According to r²SCAN+rVV10, a free-standing (111) film of 3 cation layers cut from monoclinic (P21/c) Hf0.5Zr0.5O2 (Hf and Zr in alternate planes, in-plane lattice relaxed, with areas as cut, bare) (remark: not checked against measurements) has a mean cation q_Bader (cation layer 1 from the surface, two-face average) of 2.62 e and a mean cation q_Bader (cation layer 2 from the surface, two-face average) of 2.66 e.

According to r²SCAN+rVV10, a freestanding (011)-oriented monoclinic HfO2 (P21/c) thin film with a thickness of 8 cation layers (with 2 adsorbed H2O per face in a 37 Å² surface unit cell) (remark: not checked against measurements) has a mean cation q_Bader (cation layer 1 from the surface, two-face average) of 2.66 e, a mean cation q_Bader (cation layer 2 from the surface, two-face average) of 2.66 e, a mean cation q_Bader (cation layer 3 from the surface, two-face average) of 2.65 e and a mean cation q_Bader (cation layer 4 from the surface, two-face average) of 2.65 e.

At the r²SCAN+rVV10 level, an isolated ZrO2(111) slab of 5 cation planes built from the cubic P-43m phase (with 2 adsorbed H2O per face in a 45 Å² surface unit cell) (remark: not checked against measurements; the film left that phase as it relaxed, and what it became depends on the search; sensitive to the arrangement of H) shows a mean cation Bader charge QB in cation layer 1 from the higher-vacuum-level side of 2.67 e, a mean cation Bader charge QB in cation layer 2 from the higher-vacuum-level side of 2.68 e, a mean cation Bader charge QB in cation layer 3 from the higher-vacuum-level side of 2.69 e, a mean cation Bader charge QB in cation layer 4 from the higher-vacuum-level side of 2.69 e and a mean cation Bader charge QB in cation layer 5 from the higher-vacuum-level side of 2.67 e.